First-principles data

[transition-state theory on r²SCAN+rVV10] pristine TiN(100), reaction AlHMe2 → C2H6Al* + H* (by C-H scission, on the surface's metal atoms; AlHMe2 = hydridodimethylaluminium) at a full inhibitor layer of butanethiol (bound by BuSH → C4H9S* + ½ H2; 5.6 per nm²), 1.78 nm² surface unit cell, gas-phase pressure of 10 Pa (remark: not checked against measurements; an unconfirmed saddle; its electronic state is in doubt; other bonds change too; the inhibitors move aside, over an unknown barrier; the reference layer relaxed to a lower form; with estimated vibrations): log10 of the attempt frequency for reaction from the adsorbed state in s⁻¹ at 250 °C = 9.2, decadic logarithm of the rate coefficient in s⁻¹ for reaction out of the adsorbed state at 250 °C = -9.2